At the HSE06 level, BaNb3O7N (space group Cm) shows a theoretical band gap of 2.2 eV.
According to r²SCAN, TaRh3Ga2 (space group P4/mmm) has a field gradient Vzz (Ga) of -1.31 ×10²¹ V/m², a field gradient's asymmetry (Ga) of 0.00, a quadrupole coupling size (Ga) of 5.42 MHz and a highest NQR line (Ga) of 2.71 MHz.